Computed values

When Pd2AgCu2In in #187 (at 8 GPa) is calculated with PBEsol, the density of states within about 0.2 eV of the Fermi level is 0.349 states/eV per atom.